Calculated properties

Compound; Space group; System; Method; Result
monoclinic In₂GaTe₃(100); #12; 6.4 Å film; PBEsol; electronic density of states near the Fermi level (within about 0.2 eV) 0.483 states/eV per atom
RuIr₈; -; (110) thin film, about 12 Å thick ({100} on the underlying cubic axes), with Au for the outermost Ir; r²SCAN; electronic density of states near the Fermi level (within about 0.2 eV) 0.998 states/eV per atom
tetragonal Mn₂GaGe(110); #107; 7.7 Å film; r²SCAN; "electronic density of states near the Fermi level (within about 0.2 eV) 0.454 states/eV per atom; spin polarisation near the Fermi level -15.03 %; highest spin magnetic moment among all atomic sites 4.004 μB"
Ca3MgIn4; P4/mmm; -; PBEsol; electronic density of states near the Fermi level (within about 0.2 eV) 0.371 states/eV per atom
Pt3Cu; R-3m; (11-20) surface, 5.4 Å film; HSE06; electronic density of states near the Fermi level (within about 0.2 eV) 0.822 states/eV per atom
Sr3Al2Si2; Immm; (010) surface, 9.5 Å film; HSE06; electronic density of states near the Fermi level (within about 0.2 eV) 0.389 states/eV per atom
tetragonal NbV₅W₄; #123; -; MS-B86bl; electronic density of states near the Fermi level (within about 0.2 eV) 0.998 states/eV per atom
Ba3Zn4Ge2; C2/m; (010) surface, 4.4 Å film; r2SCAN+SOC; electronic density of states near the Fermi level (within about 0.2 eV) 0.397 states/eV per atom